Calculations on In2Ga2Te3Se3 (space group Cm) with PBEsol+D3(BJ) (remark: doubtful: it includes the strain energy of another functional's geometry) yield an energy of mixing from InGaSe3 and InGaTe3 in the Cmc21 structure of 20.79 meV/atom.
Calculations on In2Ga2Te5Se (space group Cm) with r²SCAN+rVV10 (remark: doubtful: it includes the strain energy of another functional's geometry) yield an energy of mixing from InGaSe3 and InGaTe3 in the Cmc21 structure of 19.55 meV/atom.